Simulation summary

Calculations on wurtzite BeTe (-0.75% equibiaxial strain in (11-20)) with DFT-r2SCAN yield an average volume per atom of 22 Å3/atom.
Calculations on CuZnCsSe2 [Cmme, no. 67] with DD-RSH-CAM yield a computed band gap of 3.8 eV.
Calculations on Ni4Nb [I4/m, no. 87] with DFT-PBEsol yield an enthalpy of formation of -0.2 eV per atom.
Calculations on Sn2Ti3S5Se5 [P3m1, no. 156] (using the Hf3Sn2S5Se5 cell parameters) with rVV10 (remark: without LO-TO splitting) yield a highest Γ-point phonon frequency of 306 cm⁻¹.